Computed values

r²SCAN predicts that Ba$_3$B$_2$Ti$_3$O$_{12}$ (P$\bar{6}$2m, no. 189) has a calculated bandgap energy of 2.6 eV.

HSE06 gives TiNiIrSn (I-4m2) (remark: doubtful) a calculated bandgap energy of 0.4 eV.

DD-r2SCANH gives Tl2MgSiS4 (I-42m) a calculated bandgap energy of 1.9 eV.

HSE06 gives Zn$_2$Pt$_2$CuLa (Cccm, no. 66) a calculated bandgap energy of 0.0 eV.

LDA gives Pb$_2$K$_4$S$_2$TeSe (Pm, no. 6) a calculated bandgap energy of 1.1 eV.

B3LYP predicts that Hg$_2$CdSe$_3$ (P3m1, no. 156) has a calculated bandgap energy of 0.4 eV.

r²SCAN predicts that Zn$_2$La$_2$AsSbO$_2$ (P4mm, no. 99) has a calculated bandgap energy of 0.5 eV.

GGA-PBEsol gives CaY2AlO (P4/mmm) a calculated bandgap energy of 0.0 eV.

HSE06 gives TlLa$_2$O$_4$F (C2/m, no. 12) a calculated bandgap energy of 2.9 eV.

LDA predicts that Al$_3$GaN$_3$As (Cm, no. 8) has a calculated bandgap energy of 0.0 eV.

GGA-PBEsol gives Hg₄SSeTe₂ (P-42m) a calculated bandgap energy of 0.0 eV.

SCAN+rVV10 gives NiPtO$_4$ (C2/m, no. 12) a calculated bandgap energy of 0.5 eV.

r2SCAN+D3(BJ) gives TeSe$_2$ (R$\bar{3}$m, no. 166) (+1% biaxial strain in the (0001) plane) (remark: doubtful: the gap is so narrow that the bands may be crossed or inverted) a calculated bandgap energy of 0.1 eV.

GGA-PBEsol predicts that SnNiO$_3$ (R$\bar{3}$, no. 148) has a calculated bandgap energy of 0.6 eV.

r²SCAN gives CuCs$_5$Sb$_2$ (R$\bar{3}$m, no. 166) a calculated bandgap energy of 1.3 eV.

DD-RSH-CAM gives NbGaO$_4$ (F$\bar{4}$3m, no. 216) a calculated bandgap energy of 9.3 eV.